Computed values

## Pd3S (space group Cmcm)
r2SCAN results
spectral bandwidth of optical hyperbolicity: 0.00 eV
chroma in the L*a*b* color space: 13
CIE L*: 75
red–green coordinate a*: 8
b* color value (+ yellow, − blue): 10
minimum ħω_p over polarizations: 2.24 eV

## Ho4PdZn3 (space group P4/mmm)
r2SCAN results
remark: 4f moments left out
magnetic moment per atom: 0.00 μ_B/atom

## D03 Ti3Nb
r2SCAN results
bulk modulus K: 118 GPa

## orthorhombic Naples yellow (0 3 1) surface (space group Ima2)
r2SCAN results
remark: may be polar
surface formation energy: 0.94 J/m²

## Zn4Ta2O9 (space group P-3c1)
r²SCAN with the gap of HSE06, with independent particles results
film extinction coefficient at 633 nm: 0.00
real part of the film's complex refractive index at 633 nm: 2.08

## Zr3GeO8 (space group I-42m)
HSE06 results
calculated Eg^dir: 5.93 eV

## AlSiCN (space group Pca21)
r2SCAN results
formation energy per atom: -0.91 eV/atom

## ordered Mg0.25Cd0.5Zn0.25Se (space group I-42m), temperature: 600, bands: hse06, carriers: electrons, doping: 19
strained cells' stresses (r²SCAN+rVV10) results
longitudinal modulus used as AMSET input: 80 GPa

## ordered AgGaSe1.5S0.5 (space group C2)
HSE06 results
volume per atom: 24.2 Å³/atom

## Bi4MgS7 (2 0 -3) surface (space group Cm)
r²SCAN+rVV10 results
surface formation energy: 0.51 J/m²

## B2 nickel monoaluminide (space group Pm-3m)
isotropic Eliashberg theory in r²SCAN results
superconducting Tc within the isotropic approximation to Eliashberg theory: 0.0 K

## Ti5CoSb2 (space group I4/mcm)
r2SCAN results
shear modulus G: 57 GPa
elastic modulus: 148 GPa

## MnNi4 (space group I4/m)
r²SCAN, Reuss's bound at 300 K results
bulk modulus in the Reuss approximation at T = 300 K from the r2SCAN meta-GGA: 178.0 GPa

## tin hexaselenohypodiphosphate (space group P21/c)
AMSET without the carriers' screening of phonons (r²SCAN's bands fitted to HSE06's, with spin-orbit coupling) results
μp at 900 K from AMSET: 2 cm² V⁻¹ s⁻¹
AMSET-calculated p-type power factor maximized over carrier concentration at 900 K: 3.1 μW/(cm K²)
Seebeck coefficient calculated with AMSET at 900 K and a hole concentration of 10¹⁹ cm⁻³: 501 uV/K
maximum p-type thermoelectric figure of merit at 900 K (assumed κL): 0.26
second-best-axis μp at 900 K computed with AMSET: 2 cm² V⁻¹ s⁻¹
inverse hole lifetime due to polar phonons in the impurity-free crystal at 900 K: 666.6 per ps

## KAg2AsO4 (space group I-42m)
r²SCAN+rVV10 results
magnetic moment per atom: 0.00 μ_B/atom

## Hf2N2S (space group Immm)
strained cells' levels (r²SCAN, without spin-orbit coupling) results
DP constant for holes: 1.3 eV